First-principles data

According to r2SCAN+rVV10, orthorhombic PdMgBa [Cmcm] has an absorption of a small sphere in water (400 to 700 nm) of 31 μm²/μm³ and an absorption of a small sphere in water (700 to 1350 nm) of 7.1 μm²/μm³.

According to DFT (r2SCAN), tetragonal Mn$_{4}$VTi$_{5}$ [P4/mmm] has an absorption of a small sphere in water (400 to 700 nm) of 12 μm²/μm³ and an absorption of a small sphere in water (700 to 1350 nm) of 7.1 μm²/μm³.

According to DFT (r2SCAN), CaYPdZn [Amm2] has an absorption of a small sphere in water (400 to 700 nm) of 33 μm²/μm³ and an absorption of a small sphere in water (700 to 1350 nm) of 4.5 μm²/μm³.

According to r2SCAN+rVV10, orthorhombic RuI$_{2}$Br [Amm2] has an absorption of a small sphere in water (400 to 700 nm) of 13 μm²/μm³ and an absorption of a small sphere in water (700 to 1350 nm) of 1.7 μm²/μm³.

At the DFT (r2SCAN) level, orthorhombic Ta$_{2}$Ti$_{3}$B$_{6}$ [Cmmm] shows an absorption of a small sphere in water (400 to 700 nm) of 12 μm²/μm³ and an absorption of a small sphere in water (700 to 1350 nm) of 5.9 μm²/μm³.

At the DFT (r2SCAN) level, monoclinic GaZn$_{4}$ [C2/m] shows an absorption of a small sphere in water (400 to 700 nm) of 5.7 μm²/μm³ and an absorption of a small sphere in water (700 to 1350 nm) of 2.5 μm²/μm³.

At the DFT (r2SCAN) level, CaAsN [P21/m] shows an absorption of a small sphere in water (400 to 700 nm) of 19 μm²/μm³ and an absorption of a small sphere in water (700 to 1350 nm) of 3.2 μm²/μm³.

According to DFT (r2SCAN), monoclinic Au$_{11}$PtLa [C2/m] has an absorption of a small sphere in water (400 to 700 nm) of 20 μm²/μm³ and an absorption of a small sphere in water (700 to 1350 nm) of 4.5 μm²/μm³.

According to DFT (r2SCAN), tetragonal Pt$_{3}$CaAs [I4mm] has an absorption of a small sphere in water (400 to 700 nm) of 16 μm²/μm³ and an absorption of a small sphere in water (700 to 1350 nm) of 5.1 μm²/μm³.

According to DFT (r2SCAN), Co4PdPt4 [I4/mmm] has an absorption of a small sphere in water (400 to 700 nm) of 13 μm²/μm³ and an absorption of a small sphere in water (700 to 1350 nm) of 2.6 μm²/μm³.

At the DFT (r2SCAN) level, orthorhombic MoW$_{14}$Nb [Cmmm] shows an absorption of a small sphere in water (400 to 700 nm) of 11 μm²/μm³ and an absorption of a small sphere in water (700 to 1350 nm) of 4.9 μm²/μm³.

At the DFT (r2SCAN) level, hexagonal TiZrSc [P$\bar{6}$m2] shows an absorption of a small sphere in water (400 to 700 nm) of 14 μm²/μm³ and an absorption of a small sphere in water (700 to 1350 nm) of 4.8 μm²/μm³.

According to DFT (r2SCAN), cubic AgPt$_{4}$Y [F$\bar{4}$3m] has an absorption of a small sphere in water (400 to 700 nm) of 15 μm²/μm³ and an absorption of a small sphere in water (700 to 1350 nm) of 4.5 μm²/μm³.

At the DFT (r2SCAN) level, cubic OsAmRa$_{2}$O$_{6}$ [Fm$\bar{3}$m] shows an absorption of a small sphere in water (400 to 700 nm) of 4.4 μm²/μm³ and an absorption of a small sphere in water (700 to 1350 nm) of 7.4 μm²/μm³.

According to DFT (r2SCAN), cubic InAuAgHf [F$\bar{4}$3m] has an absorption of a small sphere in water (400 to 700 nm) of 14 μm²/μm³ and an absorption of a small sphere in water (700 to 1350 nm) of 5.8 μm²/μm³.

At the DFT (r2SCAN) level, cubic RuTa$_{15}$ [Pm$\bar{3}$m] shows an absorption of a small sphere in water (400 to 700 nm) of 15 μm²/μm³ and an absorption of a small sphere in water (700 to 1350 nm) of 5.3 μm²/μm³.

At the DFT (r2SCAN) level, Ta3Ru5B2 [P4/mbm] shows an absorption of a small sphere in water (400 to 700 nm) of 5.6 μm²/μm³ and an absorption of a small sphere in water (700 to 1350 nm) of 1.7 μm²/μm³.

According to DFT (r2SCAN), orthorhombic CoFe$_{2}$Si [Immm] has an absorption of a small sphere in water (400 to 700 nm) of 16 μm²/μm³ and an absorption of a small sphere in water (700 to 1350 nm) of 6.4 μm²/μm³.

At the DFT (r2SCAN) level, Ca2Rh4Sn3Ge [P-4m2] shows an absorption of a small sphere in water (400 to 700 nm) of 28 μm²/μm³ and an absorption of a small sphere in water (700 to 1350 nm) of 5.0 μm²/μm³.

According to DFT (r2SCAN), tetragonal Fe$_{3}$V$_{2}$Nb [P4/mmm] has an absorption of a small sphere in water (400 to 700 nm) of 11 μm²/μm³ and an absorption of a small sphere in water (700 to 1350 nm) of 4.7 μm²/μm³.

According to DFT (r2SCAN), Mg4TaNb3N8 [R-3m] has an absorption of a small sphere in water (400 to 700 nm) of 13 μm²/μm³ and an absorption of a small sphere in water (700 to 1350 nm) of 18 μm²/μm³.

At the DFT (r2SCAN) level, La2Cu6P5 [I4/mmm] shows an absorption of a small sphere in water (400 to 700 nm) of 17 μm²/μm³ and an absorption of a small sphere in water (700 to 1350 nm) of 8.9 μm²/μm³.

According to r2SCAN+rVV10, cubic La$_{4}$P$_{3}$ [I$\bar{4}$3d] has an absorption of a small sphere in water (400 to 700 nm) of 16 μm²/μm³ and an absorption of a small sphere in water (700 to 1350 nm) of 9.3 μm²/μm³.

At the DFT (r2SCAN) level, orthorhombic Au$_{2}$Pt$_{2}$Mg$_{7}$ [Imm2] shows an absorption of a small sphere in water (400 to 700 nm) of 20 μm²/μm³ and an absorption of a small sphere in water (700 to 1350 nm) of 3.0 μm²/μm³.

According to DFT (r2SCAN), Ti2PdC [R3m] has an absorption of a small sphere in water (400 to 700 nm) of 13 μm²/μm³ and an absorption of a small sphere in water (700 to 1350 nm) of 7.0 μm²/μm³.

At the DFT (r2SCAN) level, orthorhombic IrRh$_{4}$Mn [Cmmm] shows an absorption of a small sphere in water (400 to 700 nm) of 7.5 μm²/μm³ and an absorption of a small sphere in water (700 to 1350 nm) of 2.0 μm²/μm³.

At the DFT (r2SCAN) level, orthorhombic PdRu$_{5}$Y$_{6}$ [Immm] shows an absorption of a small sphere in water (400 to 700 nm) of 20 μm²/μm³ and an absorption of a small sphere in water (700 to 1350 nm) of 7.0 μm²/μm³.

According to DFT (r2SCAN), monoclinic Ga$_{7}$Zn$_{2}$Mg$_{2}$ [C2/m] has an absorption of a small sphere in water (400 to 700 nm) of 5.5 μm²/μm³ and an absorption of a small sphere in water (700 to 1350 nm) of 1.6 μm²/μm³.

According to DFT (r2SCAN), Ca2AuSi [P21/m] has an absorption of a small sphere in water (400 to 700 nm) of 25 μm²/μm³ and an absorption of a small sphere in water (700 to 1350 nm) of 4.8 μm²/μm³.

At the DFT (r2SCAN) level, MgPtAl3 [Pnma] shows an absorption of a small sphere in water (400 to 700 nm) of 13 μm²/μm³ and an absorption of a small sphere in water (700 to 1350 nm) of 3.3 μm²/μm³.

According to DFT (r2SCAN), ZrTl [P4/mmm] has an absorption of a small sphere in water (400 to 700 nm) of 12 μm²/μm³ and an absorption of a small sphere in water (700 to 1350 nm) of 6.5 μm²/μm³.

According to r2SCAN+rVV10, trigonal Rh$_{2}$BiTe$_{3}$ [P$\bar{3}$m1] has an absorption of a small sphere in water (400 to 700 nm) of 15 μm²/μm³ and an absorption of a small sphere in water (700 to 1350 nm) of 5.4 μm²/μm³.